Computed values

formula  symmetry  system  functional  result  measured
MoP  P-6m2  -0.75% uniaxial strain along [1-100]  LDA  near-Fermi-level density of states (DOS, window half-width ≈ 0.2 eV) 0.380 states/eV per atom; avg. Fermi velocity v_F 6.348 10⁵ m/s; Drude ħω_p (rms average over x, y and z) 5.591 eV; directionally averaged resistivity–mean free path product 10.94 10⁻¹⁶ Ω m²; elastic strain energy 0.767 meV atom⁻¹; uniaxial stress (tension positive) -2.338 GPa  -
Ru3NbAl2  P4/mmm  -  PBEsol  C33 392.2 GPa; C44 99.38 GPa; Drude ħω_p (rms average over x, y and z) 4.888 eV; ab-plane unscreened plasma frequency 4.976 eV; unscreened plasma frequency along c 4.705 eV; directionally averaged resistivity–mean free path product 13.19 10⁻¹⁶ Ω m²  -
tetragonal lanthanum carbide  I4/mmm  +2% uniaxial strain along [110]  PBEsol  average lateral strain -0.312 %  -
rock-salt calcium sulphide  -  -0.75% biaxial strain in the (001) plane  PBE0  theoretical smallest direct gap 5.187 eV  unstrained CaS (NaCl structure, Fm-3m): smallest direct gap = 5.34 eV (2 K, at X)